Simulation summary

According to harmonic transition-state theory on optB88-vdW//rev-vdW-DF2, the H-transfer step from adsorbed CH₃C(C)CH₃ to the Rh(111) surface, CH₃C(C)CH₃* → CH₃C(C)CH₂* + H* (remark: the same calculation in rev-vdW-DF2 missed its lab check on barriers) has a log10 of the forward rate constant in s⁻¹ (200 °C) of 5.5, a log10 of the forward rate constant in s⁻¹ (300 °C) of 6.8, a log10 of the forward rate constant in s⁻¹ (400 °C) of 7.7 and a log10 of the backward rate constant in s⁻¹ (300 °C, per site at unit coverages) of 7.1.
At the harmonic transition-state theory on r2SCAN+rVV10//rev-vdW-DF2 level, N₂H₄* + Br* → NH₂NH* + HBr* on Mo(110) predosed to 3.6 Br per nm² (1.12 nm² cell) (remark: the same calculation in rev-vdW-DF2 missed its lab check on clean surfaces' barriers) shows a log10 of the forward rate constant in s⁻¹ (200 °C, per site at unit coverages) of -8.2, a log10 of the forward rate constant in s⁻¹ (300 °C, per site at unit coverages) of -4.3, a log10 of the forward rate constant in s⁻¹ (400 °C, per site at unit coverages) of -1.6 and a log10 of the backward rate constant in s⁻¹ (300 °C, per site at unit coverages) of 6.8.
At the harmonic transition-state theory on r2SCAN+rVV10//rev-vdW-DF2 level, the reaction RuO(chd)* → RuO* + chd* on Ru(0001) (chd: 1,3-cyclohexadiene) (remark: the same calculation in rev-vdW-DF2 missed its lab check on barriers; the barrier may be far too high, as the path may not begin at the reactant's lowest pose; only an estimate, as no saddle converged) shows a log10 of the forward rate constant in s⁻¹ (200 °C) of -3.7, a log10 of the forward rate constant in s⁻¹ (300 °C) of -0.6, a log10 of the forward rate constant in s⁻¹ (400 °C) of 1.6 and a log10 of the backward rate constant in s⁻¹ (300 °C, per site at unit coverages) of 0.3.
At the harmonic transition-state theory on optB88-vdW//rev-vdW-DF2 level, the reaction Ir(acac)(CO)* → Ir(acac)* + CO* on Ir(211) (acac: acetylacetonate) (remark: the same calculation in rev-vdW-DF2 missed its lab check on barriers) shows a log10 of the forward rate constant in s⁻¹ (200 °C) of 11.3, a log10 of the forward rate constant in s⁻¹ (300 °C) of 11.6, a log10 of the forward rate constant in s⁻¹ (400 °C) of 11.8 and a log10 of the backward rate constant in s⁻¹ (300 °C, per site at unit coverages) of 8.7.